Computed values

Formula; Symmetry; System; Functional; Remark; Result
splitting of surface-bound CH3C(CH2)(CH3)N into surface-bound CH3C(CH2)CH3 and one nitrogen adatom on the (001) face of beta-Mo2N terminated by molybdenum and nitrogen; -; -; RPBE//rev-vdW-DF2; -; forward barrier Ea,fwd, referenced to the adsorbed reactant 0.74 eV
fifth transition state in the aqueous cleavage of the Si-N bond of SiF3-N(SiH3)2 (a cluster model of silicon nitride) by NH2O⁻; -; "3 further explicit waters, etchant at 1 mol/L, associative path; at this point: H transfer"; B3LYP-D4/C-PCM; -; "Si-N bond distance (bond to the leaving group) 1.958 Å; magnitude of the imaginary wavenumber 1072 1/cm"
La3Pt4; R-3; crystal structure from r2SCAN; PBEsol + Boltzmann transport with a constant relaxation time; "the same calculation in r2SCAN missed its lab check on Hall coefficients for a constant mean free path; the mean Hall coefficient's sign depends on the scattering that is assumed"; "ordinary Hall coefficient for B ∥ a and ωcτ ≪ 1 at 295 K (RH < 0 for electrons) 1.81 ×10⁻¹⁰ m³/C; RH (ordinary, B → 0, B ∥ c, T = 295 K, negative if electron-like) 10.7 ×10⁻¹⁰ m³/C; low-field ordinary Hall constant at 295 K, averaged over field directions (positive if hole-like) 4.76 ×10⁻¹⁰ m³/C"
GaAs; -; Sn_Ga–Vac_Ga complex, minimum-energy geometry along the jump path; HSE06; "a rival form or path lies close; the same calculation in r2SCAN missed its lab check"; "P_min (q = -2, EF at VBM), lowest principal value of the elastic dipole tensor Pij (P > 0 for expansion) -3.3 eV; middle eigenvalue of the elastic dipole tensor, charge state -2, EF at the valence band maximum (positive for lattice expansion) -2.6 eV; elastic dipole tensor, max. principal value (q = -2, EF at VBM, > 0 for expansion) -2.1 eV"
the reaction AlH3F* → AlH3* + F* on Ru(0001); -; -; harmonic transition-state theory on optB88-vdW//rev-vdW-DF2; the same calculation in rev-vdW-DF2 missed its lab check on barriers; "log10 of the forward rate constant in s⁻¹ at 200 °C -7.8; log10 of the forward rate constant in s⁻¹ at 300 °C -4.2; log10 of the forward rate constant in s⁻¹ at 400 °C -1.6; base-10 logarithm of the per-site reverse rate constant in s⁻¹ at 300 °C and unit coverages 11.6"
free pair of neutral krypton and lead atoms; -; lowest-lying state found, measured from the free-atom dissociation limit; scalar-relativistic PBE0; not checked against measurements; "pair potential V(r) at r = 0.8 Å 683.7 eV; pair potential V(r) at r = 0.9 Å 424.6 eV; pair potential V(r) at r = 1 Å 270.0 eV"
am-Al2O3 with a surface OH concentration of 7.2 per nm²; -; "C atom (bonded to H and 2 C; one of 5 alike) of intact adsorbed aniline, adsorbed at a surface density of 0.90 × 10¹⁴ per cm²"; r2SCAN on r2SCAN+rVV10 geometries; "one small patch, and a learned potential made the glass; the surface is metastable, as it has a lower form"; "atoms-in-molecules (AIM) charge on C in the ground state 0.17 e; final-state Bader charge of C, including the core-hole charge -1.23 e; Bader electrons gained by the adsorbate upon core-hole creation (overestimates the charge transfer) 0.08; initial-state C 1s CLS range over like atoms (max − min) 0.17 eV"
solid YF3; Pnma; etch reaction YF3(s) + 2 C2H6(g) → YF(C2H5)2(g) + 2 HF(g); HSE06-D3(BJ)//r2SCAN+rVV10; only r2SCAN+rVV10 has a lab check's verdict; overall reaction energy per atom removed 9.75 eV